formula; space group; theory; result
AgPd8La3; R3m, no. 160; DFT (r2SCAN); "mean Bader charge (La) 1.51 e; mean Bader charge (Pd) -0.54 e; mean Bader charge (Ag) -0.20 e"
Ni2Y; P6/mmm, no. 191; DFT (r2SCAN); "mean Bader charge (Y) 1.71 e; mean Bader charge (Ni) -0.86 e"
GaAg8Mg2; C2/m, no. 12; DFT (r2SCAN); "mean Bader charge (Mg) 1.55 e; mean Bader charge (Ag) -0.42 e; mean Bader charge (Ga) 0.26 e"
Y2AgC; P21/m; DFT (r2SCAN); "mean Bader charge (Y) 1.70 e; mean Bader charge (Ag) -1.11 e; mean Bader charge (C) -2.30 e"
AlCuLaSrO5; Pbcm, no. 57; r²SCAN+U; "mean Bader charge (Sr) 1.63 e; mean Bader charge (La) 2.13 e; mean Bader charge (Cu) 1.11 e; mean Bader charge (Al) 2.55 e; mean Bader charge (O) -1.48 e"
K2Li2USe4; C2/m; r²SCAN+rVV10; "mean Bader charge (K) 0.81 e; mean Bader charge (Li) 0.87 e; mean Bader charge (U) 1.97 e; mean Bader charge (Se) -1.33 e"
C10H10Cl2N2; P-1, no. 2; r²SCAN+rVV10; "mean Bader charge (C) 0.25 e; mean Bader charge (H) 0.05 e; mean Bader charge (N) -1.30 e; mean Bader charge (Cl) -0.24 e"
Ca3Ga3TaSi2O14; P321; DFT (r2SCAN); "mean Bader charge (Ca) 1.66 e; mean Bader charge (Ga) 1.99 e; mean Bader charge (Ta) 3.04 e; mean Bader charge (Si) 3.30 e; mean Bader charge (O) -1.47 e"
WFeNi14; P4/mmm; DFT (r2SCAN); "mean Bader charge (W) 0.80 e; mean Bader charge (Fe) 0.61 e; mean Bader charge (Ni) -0.10 e"
Sn2NiMg2; C2/m, no. 12; DFT (r2SCAN); "mean Bader charge (Mg) 1.55 e; mean Bader charge (Ni) -1.22 e; mean Bader charge (Sn) -0.94 e"
Au2HfCa; P4/mmm, no. 123; DFT (r2SCAN); "mean Bader charge (Ca) 1.39 e; mean Bader charge (Hf) 1.83 e; mean Bader charge (Au) -1.61 e"
PuPa3K3Te8; R-3m, no. 166; r²SCAN+rVV10; "mean Bader charge (K) 0.80 e; mean Bader charge (Pa) 1.82 e; mean Bader charge (Pu) 1.51 e; mean Bader charge (Te) -1.17 e"
Rh5Ca6O15; R32, no. 155; DFT (r2SCAN); "mean Bader charge (Ca) 1.62 e; mean Bader charge (Rh) 1.39 e; mean Bader charge (O) -1.11 e"
Bi2ZrBa; R-3m, no. 166; r²SCAN+rVV10; "mean Bader charge (Ba) 1.21 e; mean Bader charge (Zr) 1.52 e; mean Bader charge (Bi) -1.37 e"
Sc4BCl6; Pbam, no. 55; DFT (r2SCAN); "mean Bader charge (Sc) 1.73 e; mean Bader charge (B) -2.35 e; mean Bader charge (Cl) -0.76 e"
AgTi3N; Pm-3m, no. 221; DFT (r2SCAN); "mean Bader charge (Ti) 1.35 e; mean Bader charge (Ag) -1.97 e; mean Bader charge (N) -2.07 e"
Ga2RhCo; P4/mmm, no. 123; DFT (r2SCAN); "mean Bader charge (Co) -0.28 e; mean Bader charge (Rh) -0.70 e; mean Bader charge (Ga) 0.49 e"
MgVO(PO4); P-1; r²SCAN+U; "mean Bader charge (Mg) 1.77 e; mean Bader charge (V) 2.00 e; mean Bader charge (P) 3.88 e; mean Bader charge (O) -1.53 e"
ordered YIr2Sn0.5Ge1.5; P-4m2, no. 115; DFT (r2SCAN); "mean Bader charge (Y) 1.84 e; mean Bader charge (Ir) -1.27 e; mean Bader charge (Sn) 0.66 e; mean Bader charge (Ge) 0.24 e"
SrV2O6 (strontium metavanadate); C2/c, no. 15; DFT (r2SCAN); "mean Bader charge (Sr) 1.70 e; mean Bader charge (V) 2.28 e; mean Bader charge (O) -1.04 e"
ZnInGa; F-43m; DFT (r2SCAN); "mean Bader charge (Zn) -0.20 e; mean Bader charge (In) 0.24 e; mean Bader charge (Ga) -0.04 e"
KNa2YBr6; R3; r²SCAN+rVV10; "mean Bader charge (K) 0.85 e; mean Bader charge (Na) 0.88 e; mean Bader charge (Y) 2.11 e; mean Bader charge (Br) -0.79 e"
RhSc2CoTe2; Pm, no. 6; DFT (r2SCAN); "mean Bader charge (Co) -0.68 e; mean Bader charge (Sc) 1.52 e; mean Bader charge (Rh) -1.06 e; mean Bader charge (Te) -0.64 e"
AgMg16Ba2; R3m, no. 160; DFT (r2SCAN); "mean Bader charge (Ba) 1.07 e; mean Bader charge (Mg) -0.01 e; mean Bader charge (Ag) -1.86 e"
C6H14Mn2N2O10P2; P21/c, no. 14; r²SCAN+rVV10; "mean Bader charge (N) -1.15 e; mean Bader charge (H) 0.12 e; mean Bader charge (Mn) 1.59 e; mean Bader charge (C) 0.77 e; mean Bader charge (P) 3.66 e; mean Bader charge (O) -1.45 e"
Zr2Rh3Cu; P-3m1; DFT (r2SCAN); "mean Bader charge (Zr) 1.69 e; mean Bader charge (Rh) -1.09 e; mean Bader charge (Cu) -0.12 e"
InAg2BS4; I-4, no. 82; DFT (r2SCAN); "mean Bader charge (Ag) 0.43 e; mean Bader charge (In) 1.33 e; mean Bader charge (B) 1.63 e; mean Bader charge (S) -0.96 e"
Cu2Au8Ga; C2/m; DFT (r2SCAN); "mean Bader charge (Cu) 0.41 e; mean Bader charge (Au) -0.20 e; mean Bader charge (Ga) 0.76 e"
Cu4Ca3Ge4; Immm, no. 71; DFT (r2SCAN); "mean Bader charge (Ca) 1.41 e; mean Bader charge (Cu) -0.32 e; mean Bader charge (Ge) -0.74 e"
RhCa3NaO6; R-3c, no. 167; DFT (r2SCAN); "mean Bader charge (Na) 0.85 e; mean Bader charge (Ca) 1.59 e; mean Bader charge (Rh) 1.72 e; mean Bader charge (O) -1.22 e"
SnNbNi2; P63/mmc, no. 194; DFT (r2SCAN); "mean Bader charge (Ni) -0.64 e; mean Bader charge (Nb) 1.20 e; mean Bader charge (Sn) 0.08 e"
ordered IrGe0.5Si0.5; P21/c, no. 14; DFT (r2SCAN); "mean Bader charge (Ir) -1.01 e; mean Bader charge (Ge) 0.58 e; mean Bader charge (Si) 1.44 e"